CaCo2Si2N (#139) / DFT (r2SCAN) / Co magnetic moment 0.29 μB
Zr5Ga2Al (#140) / DFT (r2SCAN) / Ga magnetic moment -0.04 μB / Al magnetic moment -0.05 μB
TiVSe4 (#10) / r²SCAN+rVV10 / Ti magnetic moment 0.10 μB / V magnetic moment 1.32 μB
K4CePa3N8 (#166) / DFT (r2SCAN) / Ce magnetic moment 0.06 μB
TlGdCu2F8 (#97) / DFT (r2SCAN) / Gd magnetic moment 6.89 μB / Cu magnetic moment 0.76 μB / F magnetic moment 0.05 μB
Ca2FeAl2HSi4BO16 (P-1) / r²SCAN+U / Fe magnetic moment 3.40 μB
CuSb2Xe4F20 (#82) / r²SCAN+rVV10 / Cu magnetic moment 0.77 μB
Ba4CoTi2O10 (#64) / r²SCAN+U / Co magnetic moment 1.00 μB
Al19CrO30 (#1) / r²SCAN+U / Cr magnetic moment 2.40 μB
Rb3Y2NpTe6 (C2/m) / r²SCAN+rVV10 / Np magnetic moment 3.85 μB
Ba2NiPt6P (#166) / DFT (r2SCAN) / Ni magnetic moment 0.83 μB / Pt magnetic moment 0.05 μB
Yb2RhIrO6 (#12) / DFT (r2SCAN) / Yb magnetic moment 0.74 μB / Rh magnetic moment 0.04 μB / Ir magnetic moment 0.20 μB